film of AlInP2(100) [P-4m2] [zincblende (110)] on InGaP2(100) [P-4m2] [zincblende (110)]
functional: r²SCAN+rVV10
work of separation: 2.09 J m-2
minimum distance across the interface: 2.36 Å
interface dipole Δ: -0.12 eV

film of LaSb(100) [Fm-3m] on Ca2SnO4(101) [Pbam]
functional: r²SCAN+rVV10
minimum interfacial distance: 2.28 Å
interface dipole Δ: 1.26 eV

MnNi3 on 4H-SiC(000-1)
functional: r²SCAN with HSE06 band edges
remark: this method failed its lab check
Schottky barrier to the conduction band: 0.49 eV
Schottky barrier to the valence band: 2.64 eV

RhAs/Cd2SeTe(001)
functional: r²SCAN with HSE06 band edges
remark: this method failed its lab check
Schottky barrier to the conduction band: 0.05 eV
Schottky barrier to the valence band: 1.05 eV

Au2Pb/diamond(001)
functional: r²SCAN with HSE06 band edges
remark: this method failed its lab check
Schottky barrier to the conduction band: 4.33 eV
Schottky barrier to the valence band: 0.97 eV

PtSi/N-terminated diamond(001)
functional: r2SCAN
interface energy: 3.07 J m-2

α-MoB-type WB(112)/Cr(110) interface
functional: r²SCAN+rVV10
remark: this method failed its lab check
work of separation: 4.38 J m-2
adhesion energy W_ad (capped at twice the metal's surface energy): 4.38 J m-2
θ_c: 67 °

film of Ag3Sn(100) [Pmmn] on InGaAs2(100) [P-4m2] [zincblende (110)]
functional: r²SCAN+rVV10
remark: this method failed a lab check: work of separation
work of separation: 0.96 J m-2